[PBEsol] RuIr₂Si₂ (P-3m1): bulk modulus B_0 = 256 GPa
[PBEsol] PdPtAgZn (I4/mmm): bulk modulus B_0 = 176 GPa
[PBEsol+D4] Hg₃Ga₃TeSe₂I₃ (P31m): bulk modulus B_0 = 27 GPa
[HSE06] ZnPt₂Si₂ (C2/m): bulk modulus B_0 = 161 GPa
[BLYP] CsRbCa2Bi2 (P4mm): bulk modulus B_0 = 14 GPa
[PBEsol] CdY₃N (Pm-3m): bulk modulus B_0 = 88 GPa
[MACE-MPA-0 (machine-learned potential)] BaRhCu₂ (R-3m): bulk modulus B_0 = 58 GPa
[rVV10] As₂S₂Se (R-3m): bulk modulus B_0 = 43 GPa